Calculated properties

Q: What does v2-sregTM give for an indium-for-aluminum substitution (next to 6 Al and 8 Fe) in Al₃NiFe₂ in P4/mmm (1 out of 12)?
A: The density of states within about 0.4 eV of the Fermi energy is 0.738 states/eV per atom, the spin polarization near the Fermi level is -37.25 %, the total magnetization of the cell is 2.906 Bohr magnetons and the largest atomic spin magnetic moment is 0.402 Bohr magnetons.

Q: What does r²SCAN give for a neutral interstitial oxygen atom in Ru₃Sc₄Si in P4/mmm (32-atom supercell)?
A: The density of states within about 0.4 eV of the Fermi energy is 0.458 states/eV per atom.

Task: estimate the HSE result for neutral interstitial tantalum in Al₂WTa₅C₄ in P-3m1 (48-atom supercell) (remark: doubtful: the cells may differ in a second way, such as a distortion that only some of them made, so their differences needn't come from the stated change).
Answer: density of states within about 0.4 eV of the Fermi energy 0.239 states/eV per atom

Task: estimate the GGA-PBEsol result for Ag₅Pt₇ in Pmm2.
Answer: density of states within about 0.4 eV of the Fermi energy 0.755 states/eV per atom

Task: estimate the rMS-RPBEl result for a neutral indium antisite on the scandium site in In₂Pd₅Sc in I4/mmm (32-atom supercell).
Answer: density of states within about 0.4 eV of the Fermi energy 0.334 states/eV per atom

Task: estimate the vdW-DF result for cubic perovskite PbGeO₃.
Answer: density of states within about 0.4 eV of the Fermi energy 0.334 states/eV per atom, arithmetic mean of the Voigt and Reuss shear moduli 87.26 GPa, E_VRH 211.6 GPa, single-crystal elastic constant C11 201.5 GPa, single-crystal elastic constant C12 82.98 GPa and single-crystal elastic constant C44 113.1 GPa

Q: What does optB86b-vdW give for SrCo3Rh2P2 in Cm?
A: The density of states within about 0.4 eV of the Fermi energy is 1.003 states/eV per atom.

Task: estimate the r2SCAN+SOC result for a neutral vacant carbon site (site 1 of 3) in Nb₄TaC₅ in R-3m (40-atom supercell).
Answer: density of states within about 0.4 eV of the Fermi energy 0.362 states/eV per atom

Q: What does r2SCAN-L give for VNi₂P₃ in Pmc2₁?
A: The density of states within about 0.4 eV of the Fermi energy is 0.453 states/eV per atom.

Q: What does r²SCAN give for a silicon-for-bismuth substitution (8-fold site) in Bi₂RuO₆ in C2/m (1 out of 8)?
A: The density of states within about 0.4 eV of the Fermi energy is 0.321 states/eV per atom.

Task: estimate the HISS result for Cr₁₅Sb in I4₁/amd (large pair separation).
Answer: density of states within about 0.4 eV of the Fermi energy 0.476 states/eV per atom

Q: What does r2SCAN+SOC give for In₃Pd₂ in P-3m1?
A: The density of states within about 0.4 eV of the Fermi energy is 0.266 states/eV per atom.

Q: What does HSEsol give for a lutetium-for-yttrium substitution (15-fold site) in Sn₃Y₅ in P6₃/mcm (1 out of 20)?
A: The density of states within about 0.4 eV of the Fermi energy is 0.460 states/eV per atom.

Q: What does GGA-PBEsol give for a neutral Au vacancy in Ni3AuO in Pm-3m (35-atom cell)?
A: The density of states within about 0.4 eV of the Fermi energy is 1.412 states/eV per atom.

Q: What does vdW-DF2 give for BiCu₇O₁₂ in Im-3?
A: The density of states within about 0.4 eV of the Fermi energy is 0.441 states/eV per atom.

Q: What does HSE give for a neutral interstitial nitrogen atom in ZnLa₂Ca in P4/mmm (32-atom supercell)?
A: The density of states within about 0.4 eV of the Fermi energy is 0.728 states/eV per atom.

Q: What does HSE give for orthorhombic WP₂?
A: The density of states within about 0.4 eV of the Fermi energy is 0.131 states/eV per atom.

Task: estimate the LAK result for a neutral Rh-on-Pt antisite in Mg5Rh2Pt in Pbam (32-atom cell).
Answer: density of states within about 0.4 eV of the Fermi energy 0.350 states/eV per atom

Q: What does r²SCAN give for Ge substituting for Cu in CaCuO2 in P4/mmm (1 in 8)?
A: The density of states within about 0.4 eV of the Fermi energy is 0.128 states/eV per atom.

Task: estimate the HSE result for a neutral aluminum antisite on the gold site in AlAu₄ in I4/m (25-atom supercell).
Answer: density of states within about 0.4 eV of the Fermi energy 0.226 states/eV per atom

Q: What does DFT-LDA give for a lead-for-gallium substitution (next to 6 Ga and 6 V) in Ga₂MnV₃C₂ in P3m1 (25% Pb-doped) (remark: doubtful: the run may have ended in a false, metastable or unconverged electronic or spin state)?
A: The density of states within about 0.4 eV of the Fermi energy is 0.883 states/eV per atom, the total magnetization of the cell is 0.000 Bohr magnetons and the largest atomic spin magnetic moment is 0.000 Bohr magnetons.

Task: estimate the r²SCAN result for Ru₂NbZr in P4/mmm.
Answer: density of states within about 0.4 eV of the Fermi energy 0.931 states/eV per atom

Task: estimate the mBEEF result for Fe3Al in Fm-3m.
Answer: density of states within about 0.4 eV of the Fermi energy 0.823 states/eV per atom, spin polarization near the Fermi level -55.84 % and largest atomic spin magnetic moment 2.524 Bohr magnetons
In the lab, Fe3Al (Fm-3m) shows an ordered moment of 1.46 μB (for Fe, Fe II site, average).

Task: estimate the r²SCAN result for a neutral vacant molybdenum site (next to 4 S and 2 Se) in Mo₃TiS₇Se in Pm (24-atom supercell) (remark: doubtful: the cell, or its vacuum, may be too small for this result).
Answer: density of states within about 0.4 eV of the Fermi energy 0.436 states/eV per atom